Compound; Symmetry; observed; Functional; Result
MoN; R-3m; MoN (hexagonal): density = 9.2 g/cm³ (298 K); r²SCAN; "density 9.11 g/cm³; cohesive energy (E_coh) 5.62 eV per atom; electronic density of states at the Fermi level N(EF) 0.52 per eV per atom"
Ni5Te2O12; R3; -; r2SCAN+U; magnetization M 0.00 μB per atom
ZnSi2S5; C222; -; r²SCAN; V/N 21.1 A^3/atom
CoLuSi; P-62m; -; r²SCAN; compression modulus 112 GPa